HCOOH* → COOH* + H* on Mo(321) already carrying 3.0 × 10¹⁴ (CH3)3CN/cm², simulation cell of 1.67 nm² in the surface plane | rev-vdW-DF2 (remark: the layer has a lower arrangement that the search missed; counts from the reactant's rearranged layer; the search may have missed a lower arrangement of the layer) | C-H separation at the saddle point for the dissociating bond: 1.40 Å | TS imaginary mode frequency with a frozen slab (absolute value): 546 1/cm | q_ads(TS), net Bader charge: -0.94 e | ZPE(TS) − ZPE(reactant state): -0.12 eV
Pt(111): cyclo[CCH2CH2CHCCHCH2CH]* → cyclo[CCHCH2CHCCHCH2CH]* + H* | rev-vdW-DF2 | C-H separation at the saddle point for the dissociating bond: 1.58 Å | TS imaginary mode frequency with a frozen slab (absolute value): 787 1/cm | q_ads(TS), net Bader charge: 0.05 e | ZPE(TS) − ZPE(reactant state): -0.14 eV
Rh(100): cyclo[CH(O)CH2CH2CHCHCH2CH2CH]* → cyclo[CCH(O)CH2CH2CHCHCH2CH2]* + H* | rev-vdW-DF2 | C-H separation at the saddle point for the dissociating bond: 1.48 Å | TS imaginary mode frequency with a frozen slab (absolute value): 688 1/cm | q_ads(TS), net Bader charge: -0.66 e | ZPE(TS) − ZPE(reactant state): -0.09 eV
the reaction Ru(C6H6)(chd)* → Ru(cyclo[CH2CHCHCHCHCH])(C6H6)* + H* on Ru(10-15) precovered with 1.2 chd per nm², 1.69 nm² cell, chd: 1,3-cyclohexadiene | rev-vdW-DF2 (remark: DFT didn't follow the whole path) | C-H separation at the saddle point for the dissociating bond: 1.11 Å | TS imaginary mode frequency with a frozen slab (absolute value): 203 1/cm | q_ads(TS), net Bader charge: -0.67 e
reaction Ir(cod)(Cp)* → Ir(cyclo[CCH2CH2CHCHCH2CH2CH])(Cp)* + H* on Ir(211) precovered with 5.5 H per nm², 1.82 nm² cell, cod: 1,5-cyclooctadiene | rev-vdW-DF2 (remark: the barrier may be far too high, as the path may not begin at the reactant's lowest pose) | C-H separation at the saddle point for the dissociating bond: 1.56 Å | TS imaginary mode frequency with a frozen slab (absolute value): 663 1/cm | q_ads(TS), net Bader charge: 0.14 e | ZPE(TS) − ZPE(reactant state): -0.14 eV